DFT results

Ca2La3Nb3O14 (No. 1)
functional: r2SCAN
mass density: 5.40 g/cc
formation energy with respect to competing phases: -4 meV atom⁻¹
energy of cohesion: 6.80 eV per atom

hexagonal Li2O2 (P63/mmc), (10-11) surface
functional: r²SCAN+rVV10
surface energy: 1.03 J/m²

ZnIr2Te4 (No. 227)
functional: r²SCAN+rVV10 with the gap of HSE06, with independent particles
k_film(365 nm): 2.25
film n at 365 nm: 3.44

La4S2Br3 (P-3m1)
functional: r²SCAN with the coupling to phonons
γ (r2SCAN, with SOC correction if any): 18.53 mJ/(mol K²)